Q: What does LC-ωPBE-D3(BJ)/SMD//B3LYP-D4 give for the process H<sub>2</sub>O + SiH<sub>2</sub>(OH)(GeH<sub>3</sub>) → SiH<sub>2</sub>(OH)<sub>2</sub> + GeH<sub>4</sub> in the aqueous phase (non-ionized species at 1 mol·L⁻¹ in pure water, solvent not modeled explicitly) (remark: checked against only a few measurements)?
A: The Gibbs free energy of reaction at 25 °C is -93.4 kJ/mol.

Task: estimate the r2SCAN-D4/SMD//B3LYP-D4 result for the aqueous reaction H13FSi9 (SMILES F[Si]12[SiH2][SiH]3[SiH2][SiH]([SiH2][SiH]1[SiH2]3)[SiH2]2) + H2O → H15FOSi9 (SMILES O[Si]1(F)[SiH2][SiH]2[SiH2][SiH2][SiH2][SiH]([SiH2]2)[SiH2]1) (non-ionized species at 1 mol·L⁻¹ in pure water, solvent not modeled explicitly) (remark: checked against only a few measurements).
Answer: Gibbs free energy of reaction at 25 °C -71.5 kJ/mol